Computed values

monoclinic Zn$_3$Ga$_2$Se$_6$ (Cm, No. 8), temperature: 300, grain: 20
functional: DFT (r2SCAN)
κ$_L$ along the highest-κ direction at 300 K (r2SCAN, BTE): 7.33 W/(m K)
Tr(κ$_L$)/3 of the isotopically pure material at 300 K (BTE, r2SCAN functional): 7.03 W/(m K)
four-phonon (4ph) share of scattering among the phonons responsible for heat transport at 300 K from the Peierls–Boltzmann equation in r2SCAN: 8.1 %
Λ$_{50}$ at 300 K (phonon BTE, r2SCAN): 122.6 nm
lattice thermal conductivity along the a axis at 300 K from the Boltzmann transport equation with r2SCAN: 6.96 W/(m K)
phonon thermal conductivity along b at 300 K from r²SCAN Boltzmann transport calculations: 6.43 W/(m K)

Dy2TeSe2 (Immm), (011) surface
functional: r2SCAN+rVV10
remark: 4f levels left out
ionization potential (IP): 5.80 eV

MgCoZn (Imma)
functional: DFT (r2SCAN)
ΔE$_f$: -0.09 eV/atom

tetragonal La$_2$PtO$_4$ (I4/mmm, No. 139)
functional: DFT (r2SCAN)
mean atomic volume: 15.1 Å³ per atom

CuZnScTe3 (C2/m)
functional: DFT (r2SCAN)
ρ$_{calc}$: 5.77 g/cm³
energy relative to competing phases: 24 meV per atom
cohesive energy per atom: 3.49 eV/atom

tetragonal Mg$_2$CdZnS$_4$ (I$\bar{4}$2m, No. 121)
functional: DFT (r2SCAN)
compression modulus: 64 GPa

tetragonal FeAu$_4$ (I4/m, No. 87), (110) face
functional: DFT (r2SCAN)
WF: 4.91 eV

rhombohedral SrZr(BO$_3$)$_2$ (R$\bar{3}$, No. 148)
functional: hybrid DFT (HSE06)
calculated minimum vertical gap between the valence and conduction bands: 6.53 eV
bandgap calculated with spin–orbit coupling (SOC): 6.53 eV
ρ$_{calc}$: 4.01 g/cm³
energy relative to competing phases: -5 meV per atom

orthorhombic BaGa$_2$O$_3$S (Imm2, No. 44), (010) face
functional: DFT (r2SCAN)
surface energy σ: 0.73 J/m2

TaSbO4 (Pnna)
functional: r2SCAN with the gap of HSE06, with independent particles
k (film, λ = 365 nm): 0.00
real part of the film's complex refractive index at 365 nm: 2.50

tetragonal NbAs (I4$_1$md, No. 109), (105) face
functional: r2SCAN+rVV10
surface energy σ: 2.27 J/m2

tetragonal CdAu$_2$O$_4$ (I4$_1$/a, No. 88)
functional: r2SCAN+U
ΔE$_f$: -0.67 eV/atom

monoclinic Cu$_2$Ga$_2$Se$_3$S (C2, No. 5)
functional: strained cells' levels (r2SCAN, without spin-orbit coupling)
deformation potential constant for holes: 2.0 eV

hexagonal Th$_2$HfB$_6$C$_3$ (P6/mmm, No. 191)
functional: DFT (r2SCAN)
ρ$_{calc}$: 9.11 g/cm³
energy relative to competing phases: 0 meV per atom
cohesive energy per atom: 7.17 eV/atom
density of states at the Fermi level: 0.26 per eV per atom

InGeTe3 (R-3)
functional: hybrid DFT (HSE06)
mean atomic volume: 34.3 Å³ per atom

rhombohedral SrLaTe$_2$ (R$\bar{3}$m, No. 166)
functional: DFT (PBEsol)
shear modulus: 25 GPa
elastic modulus: 63 GPa